DFT results

vapor-phase conversion of Ni(CO)<sub>3</sub> into NiH(CH<sub>3</sub>)(CO)<sub>3</sub> via CH<sub>4</sub> oxidative addition
functional: transition-state theory with Eckart tunneling on PBE0-D3(BJ)//ωB97X-D3(BJ)
remark: the same calculation in ωB97M-V missed its lab check on rates; a far lower saddle may exist; may be far slower at low pressure
log10 k<sub>HPL</sub> at 100 °C (k in cm³/molecule/s): -42.9
log10 k<sub>HPL</sub> at 200 °C (k in cm³/molecule/s): -36.5
log10 k<sub>HPL</sub> at 300 °C (k in cm³/molecule/s): -32.3
log10 k<sub>HPL</sub> at 400 °C (k in cm³/molecule/s): -29.3